Computed values

At the ωB97M-V//r²SCAN+rVV10 level, the reaction Al* + 3 F* + 3 Hhfac(g) → Al vacancy + Al(hfac)3(g) + 3 HF(g) at a top Al atom (originally bonded to 5 F) on glassy AlF3 (in-plane supercell area: 1.39 nm2) (remark: r2SCAN+rVV10 missed its lab check on which materials etch; one site of one small amorphous model) shows an overall energy of reaction per atom etched of 2.61 eV. At the HSE06-D3(BJ)//r²SCAN+rVV10 level, the reaction Hf* + 4 F* + NH3(g) → HfF4(NH3)(g) at the added Hf atom (originally bonded to 6 F) on HfF4(100) plus one HfF4 unit (in-plane supercell area: 1.52 nm2) (remark: not checked against measurements) shows an overall energy of reaction per atom etched of 0.63 eV. According to rev-vdW-DF2//r²SCAN+rVV10, the reaction Hf* + 4 F* + 3 HBr(g) → Hf vacancy + HfFBr3(g) + 3 HF(g) at a top Hf atom (originally bonded to already come out onto the surface, 6.3 Å from its site, and has 6 F) on m-HfO2(-111) fluorinated to 18.3 F per nm² (rebuilt surface geometry, in-plane cell area 1.31 nm²) (remark: r2SCAN+rVV10 missed its lab check on which materials etch; the surface has many rebuilt forms, and lower ones may exist; the surface is metastable, as it has a lower form) has an overall energy of reaction per atom etched of 2.91 eV. According to ωB97M-V//r²SCAN+rVV10, the reaction Ga* + 3 F* + CH3OH(g) → Ga vacancy + GaF2(OCH3)(g) + HF(g) at a top Ga atom (originally bonded to 5 F) on five-coordinate site of GaF3(01-12) (in-plane supercell area: 2.01 nm2) (remark: r2SCAN+rVV10 missed its lab check on which materials etch) has an overall energy of reaction per atom etched of 4.75 eV. According to HSE06-D3(BJ)//r²SCAN+rVV10, the reaction Co* + 2 Cl* + pyridine(g) → CoCl2(py)(g) (py = pyridine) at the added Co atom (originally bonded to 4 Cl) on CoCl2(10-14) with one added CoCl2 unit (1.49 nm² cell) (remark: not checked against measurements) has an overall energy of reaction per atom etched of 0.04 eV. According to rev-vdW-DF2//r²SCAN+rVV10, the reaction Hf* + 4 F* + SiCl4(g) → Hf vacancy + HfF3Cl(g) + SiFCl3(g) at a top Hf atom (originally bonded to already come out onto the surface, 6.3 Å from its site, and has 6 F) on m-HfO2(-111) fluorinated to 18.3 F per nm² (rebuilt surface geometry, in-plane cell area 1.31 nm²) (remark: r2SCAN+rVV10 missed its lab check on which materials etch; the surface has many rebuilt forms, and lower ones may exist; the surface is metastable, as it has a lower form) has an overall energy of reaction per atom etched of 1.97 eV. According to r²SCAN+rVV10, the reaction Sc* + 3 F* + Ga(NMe2)3(g) → Sc vacancy + ScF2(NMe2)(g) + GaF(NMe2)2(g) at a top Sc atom (originally bonded to 5 F) on five-coordinate site of ScF3(100) (in-plane supercell area: 1.62 nm2) (remark: this method missed its lab check on which materials etch; the vacancy's form may be peculiar to r2SCAN+rVV10) has an overall energy of reaction per atom etched of 5.89 eV. According to r²SCAN+rVV10, the reaction Al* + 3 F* + 3 HCOOH(g) → Al vacancy + Al(HCOO)3(g) + 3 HF(g) at a top Al atom (originally bonded to 3 F and 3 O) on fluorine-passivated α-Al2O3(0001) with 10.2 fluorine atoms per nm² (rebuilt surface geometry, in-plane cell area 1.37 nm²) (remark: this method missed its lab check on which materials etch; the starting site has a lower form; the surface has many rebuilt forms, and lower ones may exist) has an overall energy of reaction per atom etched of 4.52 eV. At the rev-vdW-DF2//r²SCAN+rVV10 level, the reaction In* + 3 F* + 3 Al(CH3)3(g) → In vacancy + In(CH3)3(g) + 3 AlF(CH3)2(g) at a top In atom (originally bonded to 3 O and 3 F) on fluorinated bixbyite In2O3(111) with 3.4 F/nm² (in-plane supercell area: 1.78 nm2) (remark: r2SCAN+rVV10 missed its lab check on which materials etch) shows an overall energy of reaction per atom etched of 1.77 eV. At the r²SCAN+rVV10 level, the reaction Y* + 3 F* + 2 H2(g) → Y vacancy + YH2F(g) + 2 HF(g) at a top Y atom (originally bonded to 8 F) on (010)-oriented YF3 surface (in-plane supercell area: 1.66 nm2) (remark: this method missed its lab check on which materials etch) shows an overall energy of reaction per atom etched of 11.45 eV. According to ωB97M-V//r²SCAN+rVV10, the etch reaction ZrF4(s) + Htfac(g) → ZrF3(tfac)(g) + HF(g) (tfac = trifluoroacetylacetonate) of bulk solid phase of ZrF4 in C2/c (remark: only r2SCAN+rVV10 has a lab check's verdict) has an overall energy of reaction per atom etched of 2.42 eV. According to ωB97M-V//r²SCAN+rVV10, the reaction Hf* + 4 F* + 4 SiCl4(g) → Hf vacancy + HfCl4(g) + 4 SiFCl3(g) at a top Hf atom (originally bonded to 6 F) on glassy HfOF2 (in-plane supercell area: 1.39 nm2) (remark: r2SCAN+rVV10 missed its lab check on which materials etch; one site of one small amorphous model) has an overall energy of reaction per atom etched of 1.73 eV. At the ωB97M-V//r²SCAN+rVV10 level, the etch reaction NiCl2(s) + HCOOH(g) → NiCl(HCOO)(g) + HCl(g) of bulk NiCl2 in R-3m (remark: only r2SCAN+rVV10 has a lab check's verdict) shows an overall energy of reaction per atom etched of 2.81 eV. At the HSE06-D3(BJ)//r²SCAN+rVV10 level, the etch reaction LaF3(s) + PMe3(g) → LaF3(PMe3)(g) of bulk solid phase of LaF3 in P-3c1 (remark: only r2SCAN+rVV10 has a lab check's verdict) shows an overall energy of reaction per atom etched of 3.47 eV. According to RPBE//r²SCAN+rVV10, the reaction In* + 3 F* + 2 pyridine(g) → In vacancy + InF3(py)2(g) (py = pyridine) at a top In atom (originally bonded to 6 F) on (01-12)-oriented InF3 surface (in-plane supercell area: 1.17 nm2) (remark: not checked against measurements) has an overall energy of reaction per atom etched of 1.48 eV. According to RPBE//r²SCAN+rVV10, the etch reaction ZnO(s) + 2 HCl(g) + 2 PMe3(g) → ZnCl2(PMe3)2(g) + H2O(g) of bulk solid phase of ZnO in P63mc (remark: only r2SCAN+rVV10 has a lab check's verdict) has an overall energy of reaction per atom etched of -2.09 eV. According to r²SCAN+rVV10, the etch reaction Ir(s) + 2 Hhfac(g) → Ir(hfac)2(g) + H2(g) of Ir bulk crystal in Fm-3m has an overall energy of reaction per atom etched of 2.51 eV. According to RPBE//r²SCAN+rVV10, the reaction Sn* + 4 F* + 2 SiCl4(g) → Sn vacancy + SnF2Cl2(g) + 2 SiFCl3(g) at a top Sn atom (originally bonded to 6 F) on (001)-oriented SnF4 surface (in-plane supercell area: 1.65 nm2) (remark: r2SCAN+rVV10 missed its lab check on which materials etch) has an overall energy of reaction per atom etched of -0.20 eV. According to r²SCAN+rVV10, the reaction Zr* + 4 F* + 4 Si(CH3)3(OCH3)(g) → Zr vacancy + Zr(OCH3)4(g) + 4 SiF(CH3)3(g) at a top Zr atom (originally bonded to 6 F) on (100)-oriented β-ZrF4 surface (in-plane supercell area: 1.54 nm2) (remark: this method missed its lab check on which materials etch) has an overall energy of reaction per atom etched of 3.20 eV. According to rev-vdW-DF2//r²SCAN+rVV10, the reaction Cu* + 2 Cl* + 2 Hhfac(g) → Cu vacancy + Cu(hfac)2(g) + 2 HCl(g) at a top Cu atom (originally bonded to 4 Cl) on (001)-oriented CuCl2 surface (in-plane supercell area: 1.67 nm2) (remark: r2SCAN+rVV10 missed its lab check on which materials etch; a lower magnetic state may exist; its electronic state is in doubt) has an overall energy of reaction per atom etched of 2.48 eV. At the ωB97M-V//r²SCAN+rVV10 level, the reaction Zn* + 2 F* + 2 SiCl4(g) → Zn vacancy + ZnCl2(g) + 2 SiFCl3(g) at a top Zn atom (originally bonded to 5 F) on ZnF2(110) (1.65 nm² cell) (remark: r2SCAN+rVV10 missed its lab check on which materials etch) shows an overall energy of reaction per atom etched of 1.46 eV. At the RPBE//r²SCAN+rVV10 level, the reaction Co* + 2 Hacac(g) → Co(acac)2(g) + H2(g) at the added Co atom (originally bonded to 3 Co) on Co(0001) with an adatom (1.31 nm² cell) (remark: not checked against measurements; another spin state is close in energy) shows an overall energy of reaction per atom etched of 0.00 eV. According to RPBE//r²SCAN+rVV10, the reaction Zr* + 4 F* + HBr(g) → Zr vacancy + ZrF3Br(g) + HF(g) at a top Zr atom (originally bonded to already come out onto the surface, 6.4 Å from its site, and has 6 F) on m-ZrO2(-111) fluorinated to 18.0 F per nm² (rebuilt surface geometry, in-plane cell area 1.33 nm²) (remark: r2SCAN+rVV10 missed its lab check on which materials etch; the surface has many rebuilt forms, and lower ones may exist; the surface is metastable, as it has a lower form) has an overall energy of reaction per atom etched of 1.13 eV. At the r²SCAN+rVV10 level, the reaction Al* + 3 F* + 3 Hacac(g) → Al vacancy + Al(acac)3(g) + 3 HF(g) at a top Al atom (originally bonded to 4 F and 2 O) on glassy AlOF (rebuilt surface geometry, in-plane cell area 1.39 nm²) (remark: this method missed its lab check on which materials etch; one site of one small amorphous model) shows an overall energy of reaction per atom etched of 4.37 eV. At the RPBE//r²SCAN+rVV10 level, the etch reaction MgCl2(s) + DME(g) → MgCl2(DME)(g) (DME = 1,2-dimethoxyethane) of bulk solid phase of MgCl2 in R-3m (remark: only r2SCAN+rVV10 has a lab check's verdict) shows an overall energy of reaction per atom etched of 0.30 eV. According to r²SCAN+rVV10, the reaction Ga* + 3 F* + CO(g) → Ga vacancy + GaF3(CO)(g) at a top Ga atom (originally bonded to 3 F and 2 O) on fluorinated beta-Ga2O3(010), 11.6 F/nm² (in-plane supercell area: 1.37 nm2) (remark: not checked against measurements; the surface is metastable, as it has a lower form) has an overall energy of reaction per atom etched of 4.36 eV.